hcp rhenium in P63/mmc (external pressure of 6 GPa) was studied in DFT-PBE, where its wavenumber of the lowest-lying optical phonon at the Brillouin zone centre (negative if imaginary) equals 99.03 cm-1. BaSrMg4Sb4 in C2/m was studied in PET-OMAD-S (machine-learned potential), where its Hill-averaged shear modulus GH equals 24.18 GPa, its E_Hill equals 59.69 GPa, its maximum zone-centre vibrational frequency of the computational cell equals 259.7 cm-1, its enthalpy of mixing ΔH_mix from the P-3m1 end members BaMg2Sb2 and SrMg2Sb2 equals 3.636 meV/atom, its ν_VRH equals 0.234 and its polycrystalline longitudinal sound velocity equals 3.984 km/s.